DFT results

a bilayer of PtSSe (S-Pt-Se from the bottom) on PtSe2 in AbC AcB stacking (sites lettered from the bottom, anions in capitals, strained to a common lattice) was studied in optB86b-vdW (remark: not checked against measurements), where its computed VBM–CBM gap equals 0.52 eV.